1. Cr2Mn3Ga in P4/mmm: DFT (r2SCAN) mass density 6.52 g/cm^3, energy relative to competing phases 57 meV atom⁻¹, cohesive energy per atom 3.31 eV per atom, electronic density of states at the Fermi level N(EF) 0.63 per eV per atom
2. Mo9Ni7P6 in P-1: DFT (r2SCAN) mass density 8.78 g/cm^3, energy relative to competing phases 19 meV atom⁻¹, cohesive energy per atom 5.17 eV per atom, electronic density of states at the Fermi level N(EF) 0.65 per eV per atom